{"formula": "Sn4CGe3", "sg": "P3m1", "case": "+1.8% shear strain between [0001] and [1-100]", "xc": "rev-vdW-DF2", "remark": "doubtful", "electronic density of states near the Fermi level (within about 0.2 eV) [states/eV per atom]": 0.261}